Q: What does r²SCAN+rVV10 give for a surface Zn atom (bonded to 3 O, and to N of the adsorbate; 0.1 Å above the adsorbate-free surface's top heavy atom; one of 2 alike) beside the adsorbed product of the step SiH(NMe2)3 → SiH(NMe2)2* + NMe2* on clean wz-ZnO(10$\bar{1}$0) surface (surface coverage 0.75 nm⁻²) (remark: the product may have lower forms)?
A: The shortest Zn–O bond length is 1.92 Å, the length of the longest zinc–oxygen bond is 2.06 Å and the r(Zn_surf–N_ads) is 2.07 Å.